Task: estimate the r2SCAN+SOC result for U2N2Te (I4/mmm, No. 139).
Answer: magnetic moment 0.75 μB/atom

Q: What does HSE06 give for RuIr2Co (I4/mmm)?
A: The magnetic moment is 0.58 μB/atom.